Calculated properties

r2SCAN+rVV10 run on Br-adsorbed Nb(110) (θ = 13.0 Br/nm², initially adsorbate-free surface), A = 0.92 nm² per surface cell (remark: a rebuilt layer, which a real surface needn't reach; from a provisional projection) finished: mean ICOHP of the intact Nb–Nb back bonds before modification, for surface Nb bonded to 2 Br of the added atoms = -2.13 eV, mean ICOHP of remaining niobium–niobium back bonds after the modification at surface Nb attached to 2 added Br = -1.96 eV